Calculations on the (112) surface of ScPd5Si in P4/mmm with RPBE yield a non-dissociative CO2 adsorption energy with the RPBE functional of -0.24 eV.
With RPBE, we obtain for the (112) surface of Ba2Pd3PtTl2In2 in P-4m2 a non-dissociative CO2 adsorption energy with the RPBE functional of -0.56 eV.